rutile TiO2 with 2 Zn for Ti and 4 Sb for Ti in 12 formula units, lowest arrangement found, stress-free, space group Cmmm, the ideal rutile cell's axes a ≤ b | DFT (PBEsol) (remark: not checked against measurements) | lattice parameter along the a axis: 4.641 Å | unit-cell edge length b: 4.641 Å | c-axis lattice constant: 3.039 Å | cell volume per formula unit: 32.73 Å^3 | max. cell-angle deviation from 90°: 0.1 °
cleavage of the CF3CF2CHOH–H bond in gas-phase C2F5CH2OH, parent molecule: 2,2,3,3,3-pentafluoro-1-propanol | CCSD(T)//ωB97X-D3(BJ) (remark: not checked against measurements) | BDE at 0 K: 4.06 eV
OH adsorbed on bare InAs(110), coverage 0.64 per nm², intact | r2SCAN+rVV10 | surface preparation energy (distortion to the adsorption geometry): 1.63 eV | E_def(adsorbate): 0.00 eV | interaction energy between the deformed adsorbate and the deformed surface: -3.88 eV | nonlocal vdW term of the adsorption energy: -0.10 eV | zero-point vibrational energy difference upon adsorption: 0.13 eV | highest harmonic wavenumber of the adsorbate: 3614 cm^-1
ZrO2:Al (monoclinic P21/c, Al = 12.5% of cations, compensating V_O = 3.12% of O sites, adjacent cation planes ⊥ polar-phase b filled sequentially with Al), no applied stress or strain, modeled with a Zr28Al4O62 cell | HSE06 on r2SCAN+rVV10 geometries (remark: not checked against measurements; the polar phase is strongly distorted; the monoclinic phase is strongly distorted) | ΔE relative to the polar Pca2_1 phase: -64.4 meV per formula unit
amorphous In-Zn-O with In:Zn = 2:1, In atom (bonded to 5 O; 3.74 Å from the defect) at an O vacancy holding two H (charge 0; as two H on metals; the missing O was bonded to 1 In and 2 Zn; nearest metals Zn at 2.0 Å, In at 2.1 Å, Zn at 2.3 Å, In at 3.4 Å and In at 3.4 Å) | DFT (r2SCAN) (remark: not checked against measurements; a learned potential made the glass; with the core hole its sign may differ) | initial-state In 1s binding energy relative to the average for indium in the defect-free film: 0.23 eV | defect-induced initial-state shift in the In 1s binding energy of the same atom: 0.06 eV
amorphous 5:1:6 indium-gallium-zinc oxide, Zn atom (bonded to 4 O; 2.53 Å from the defect) at interstitial H (charge +1; as a hydroxyl; nearest metals In at 2.4 Å, Zn at 2.5 Å, In at 2.6 Å, In at 2.7 Å and In at 3.0 Å) | LAK on r2SCAN geometries (remark: such values missed their lab check; a learned potential made the glass) | nuclear quadrupole coupling constant C_Q of ⁶⁷Zn: 16.6 MHz
WC (tungsten carbide) [P-6m2], WC structure, uniaxial tensile stress along [0001] superimposed on a constant 4 GPa hydrostatic pressure, stress and strain measured from the pressurized state | RPBE | true stress at 1% elongation: 8.59 GPa | true stress at 2.5% elongation: 20.7 GPa | true stress at 5% elongation: 38.8 GPa | true stress at 7.5% elongation: 54.1 GPa | true stress at 10% elongation: 67.3 GPa | true stress at 12.5% elongation: 78.5 GPa
reaction Ir(CH2CHCHCH2)Cp(g) + 1/2 CH3CH(CH3)OH(g) → Ir(s) + CpH(g) + CH2CHCHCH2(g) + 1/2 CH3C(CH3)O(g) | r2SCAN+rVV10//rev-vdW-DF2 (remark: this method missed its lab check, putting depositions too far uphill) | electronic energy of reaction: -0.11 eV | free energy change of the reaction at 200 °C, 1 bar of each gas: -1.14 eV | free energy change of the reaction at 300 °C, 1 bar of each gas: -1.33 eV | free energy change of the reaction at 400 °C, 1 bar of each gas: -1.52 eV
WF6 adsorbed on GaAs(100)-(2×2), ending in As dimers with one H each, coverage 0.78 per nm², intact | rev-vdW-DF2//r2SCAN+rVV10 (remark: not checked against measurements) | electronic adsorption energy ΔE_ads, exothermic negative: -0.19 eV
monoclinic hafnium dioxide, F at the O position paired with Ba at the Hf position (FO–BaHf), O site, CN = 3 (Hf), d_avg = 2.08 Å, M = 1 μB (q = 0), 0 μB (q = -1) | HISS (remark: one charge is never the lowest (negative U); such barriers missed their lab check, and real ones can be far lower) | classical barrier for electron capture at charge state 0 (configuration-coordinate diagram): 1.09 eV | Marcus barrier for conduction-band electron capture by the 0 charge state: 1.59 eV
Si2=N• dangling bond near the Si3N4/polar Al0.25Ga0.75N interfaces, 4.6 Å inside the a-Si3N4 layer, measured from interface 2 with the N-face (000-1) of Al0.25Ga0.75N | TASK (remark: one site in one model; one charge is only metastable; the glass itself may hold the carrier; the defect moves or rebonds away from this site; the same calculation in HSE06 missed its lab check) | +1/0 CTL relative to the Al0.25Ga0.75N VBM: 0.35 eV
zinc-blende GaSb [F-43m], Ga on Sb's site next to Ga on Sb's site, in its lowest form at each charge | hybrid DFT (HSE06) (remark: the pair may not be bound; not checked against measurements) | minimum principal component of the elastic dipole tensor, charge state -3, Fermi level at the valence band maximum (positive for expansion): -8.3 eV | middle eigenvalue of the elastic dipole tensor, charge state -3, EF at the valence band maximum (positive for lattice expansion): -2.4 eV | maximum eigenvalue of the elastic dipole tensor Pij for q = -3 and EF = E_VBM (positive = expansive): -1.9 eV